First-principles data

Crystal, Space group, Functional, Energy of formation [eV/atom], measured
MgSiO3, R3c, N12, -2.66, "MgSiO3 (enstatite, Pbca): formation enthalpy -1545.6 kJ/mol (298 K, assessed for consistency with phase equilibria)"
Ca₃As₂P, "P-62m, hexagonal", r2SCAN+rVV10, -1.29, -